DFT results

## Ti3Ir2Ge3 [P-62m], Ga_{Ge}, 1 in 9
MS-PBEl results
electronic DOS in a window of about ±0.4 eV centered on the Fermi energy: 0.598 states/eV per atom

## MnMoP2 [P63/mmc]
MACE-MPA-0 (machine-learned potential) results
volume per atom: 13.4 Å3/atom

## Mg3S2Se [Immm], (100) surface plane, 9.3 Å film
HSE12s results
remark: doubtful: it includes the strain energy of another functional's geometry
specific surface energy: 0.95 J m⁻²

## YNi2Zn [Pmma], Pd_{Ni} (11-fold site), 25% Pd
r²SCAN results
lattice parameter a: 5.006 Å
lattice parameter b: 4.030 Å
cell length c: 6.623 Å
avg. dopant–NN distance (11 neighbors): 2.682 Å
per-atom volume change ΔV/V0: 5.078 %

## Hf2PSe [R3m], (11-20) surface plane, 3.6 Å film
r2SCAN+rVV10 results
vacuum work function: 4.21 eV

## LaRh4Ge2 [P42/mnm]
r2SCAN+SOC results
remark: doubtful: it includes the strain energy of another functional's geometry
formation energy from the elements: -0.72 eV/atom

## In7AsSb6 [I-4m2], As_{In} (q = 0) (site 2 of 4), 28-atom cell, from the pure elements
r²SCAN results
defect formation enthalpy ΔHf: 1.70 eV

## Zr2Si [I4/mcm], In_{Zr}, 1 in 16
r²SCAN results
electronic DOS in a window of about ±0.4 eV centered on the Fermi energy: 0.566 states/eV per atom